{"formula": "rhombohedral Al4C3", "sg": "R-3m", "case": "point defect Cu_Al (site 2 of 2), 1 in 16", "xc": "DFT (r2SCAN)", "ΔE_sub [eV]": 3.3}
{"formula": "NaC", "sg": "Immm", "case": "point defect Li_Na, 1 in 16", "xc": "AM05", "remark": "doubtful: it includes the strain energy of another functional's geometry", "ΔE_sub [eV]": -0.2}